Computed values

Ba2NdAlO5 in P21 / G₀W₀@r2SCAN (remark: 4f levels left out) / calculated band gap by G0W0: 6.01 eV
Zn9O8(OH)F in Pm, monoclinic / G₀W₀@r2SCAN / calculated band gap by G0W0: 3.10 eV
HfTiMoO7 in P21/m, monoclinic / G₀W₀@r2SCAN / calculated band gap by G0W0: 3.91 eV
KBa3(CN2)(N3)F4 in Cmme / G₀W₀@r2SCAN / calculated band gap by G0W0: 6.10 eV